DFT results

When monoclinic Ti4PTe5 (space group C2/m) is calculated with r2SCAN meta-GGA, the shear modulus G is 37.1 GPa, the modulus of elasticity in tension is 90.4 GPa, the Poisson's ratio (μ) is 0.22, the density ρ is 6.02 g cm⁻³, the bulk modulus under hydrostatic loading is 53.0 GPa and the universal anisotropy is 0.20. When monoclinic Tb3Si2S8I (space group C2/c) is calculated with r2SCAN meta-GGA, the shear modulus G is 24.8 GPa, the modulus of elasticity in tension is 65.2 GPa, the Poisson's ratio (μ) is 0.32, the density ρ is 4.80 g cm⁻³, the bulk modulus under hydrostatic loading is 58.5 GPa and the universal anisotropy is 0.95. Experiment gives Tb3Si2S8I (C2/c) a density of 4.858 g/cm³ (single crystal, calculated from X-ray cell).